Computed values

Compound, Space group, Theory, Volume per atom [Å³ per atom]
NaTlSe2, No. 160, r2SCAN-L, 26.0